Calculated properties

compound, case, method, remark, "algebraically smaller principal in-plane strain from the bulk lattice, tensile positive [%]", "larger in-plane principal strain ε1 (ε1 ≥ ε2) with respect to the bulk lattice, tensile positive [%]", energy lowering from in-plane lattice relaxation [meV per cation]
free-standing rutile (P42/mnm) GeO2(101) slab with 6 cation layers, "in-plane lattice relaxed, with areas as cut, bare", r2SCAN+rVV10, not checked against measurements, -1.25, -1.02, 8.1